Simulation summary

Calculations on an O atom (neighbours Ga at 1.88 Å (which has 4 O), Zn at 1.98 Å (3 O), Zn at 2.04 Å (4 O), In at 2.37 Å (5 O); 3.19 Å from the defect) at an O vacancy (charge +1; the missing O was bonded to 1 In and 2 Zn; nearest metals Zn at 1.9 Å, Zn at 2.0 Å, In at 2.7 Å, Ga at 3.6 Å and Zn at 3.6 Å) in amorphous InGaZnO4 (cooled at 270 K/ps) with LAK on r2SCAN geometries (remark: a learned potential made the glass; this form is never the stable one in HSE06) yield a net s spin on the atom (in its PAW sphere) of 0.005 electrons and a net p spin on the atom (in its PAW sphere) of 0.050 electrons.